Al₂La (Cmmm) was studied in PBE+D3(BJ), where its volume equals 23 Å³/atom.